AgCo3 (#221) by MACE-MPA-0 (machine-learned potential) → modulus of rigidity (Hill average) 73.41 GPa, modulus of elasticity (Hill average) 192.2 GPa, elastic constant C11 222.4 GPa, elastic constant C12 139.9 GPa, elastic constant C44 108.0 GPa, Poisson's ratio ν_H in the Hill approximation 0.309